1. dissociation of adsorbed CH₂CCHCCH into adsorbed CHCCHCCH and H on Ir(100): RPBE//rev-vdW-DF2 (remark: not checked against measurements) ΔE_rxn (species adsorbed separately) 0.02 eV
2. decomposition of surface-bound H₂O to surface-bound OH and H on Ru(0001) with 2.9 coadsorbed CH₂CHCH₂ per nm², cell cross-section 1.02 nm^2: optB88-vdW//rev-vdW-DF2 (remark: not checked against measurements) ΔE_rxn (species adsorbed separately) -0.52 eV
3. reaction Rh(acac)(cod)* + H* → Rh(cod)* + Hacac* on Rh(100), Hacac: acetylacetone (enol), acac: acetylacetonate, cod: 1,5-cyclooctadiene: RPBE//rev-vdW-DF2 (remark: this method puts whole depositions too far uphill) ΔE_rxn (species adsorbed separately) -0.85 eV
4. Ge(110) surface with its remaining dangling bonds terminated by H, reaction GeH3* + H* → GeH2* + H2(g) (elimination from an adsorbed fragment; the group's H leaves with the other site's H) at two bonded surface atoms (Ge-GeH3 and Ge-H), periodic surface cell, 1.36 nm²: HSE06-D3(BJ)//r²SCAN+rVV10 (remark: not checked against measurements; other bonds change too) reaction energy to the separated products 1.63 eV, energy change of reaction up to the adsorbed products 1.55 eV, desorption energy E_des (gaseous product) 0.08 eV
5. hydroxylated (0001) surface of α-quartz SiO₂ with 9.7 geminal Si-OH groups per nm², etch step (*O)SiF3 + HCl(g) + NH3(g) → *OH + NH3(g) + SiClF3(g) (HCl breaking the last Si-O back bond, with NH3 as the proton's relay; once the site has reacted with 1 HF), supercell cross-section 1.44 nm²: rev-vdW-DF2//r²SCAN+rVV10 (remark: not checked against measurements) ΣE(isolated products) − ΣE(isolated reactants) 0.16 eV, energy of the adsorbed products relative to the separated reactants -0.30 eV, energy required to desorb both gaseous products 0.46 eV
6. the reaction SiCl3OCH(CH3)2* → CH3CH(CH3)O* + SiCl3* on Si/Ti-terminated C54-TiSi2(131) (axes a < b < c): rev-vdW-DF2 (remark: not checked against measurements) ΔE_rxn (species adsorbed separately) -1.85 eV
7. SiCl₂I(ads) → SiClI(ads) + Cl(ads) on tetragonal MoSi₂(110) (Mo/Si termination): rev-vdW-DF2 (remark: not checked against measurements) ΔE_rxn (species adsorbed separately) -0.22 eV
8. the reaction Ru(CH3CH(CH2)CH3)F4* → RuF4* + CH3CH(CH2)CH3* on Al/Ru-terminated RuAl(110): RPBE//rev-vdW-DF2 (remark: this method puts whole depositions too far uphill) ΔE_rxn (species adsorbed separately) -0.13 eV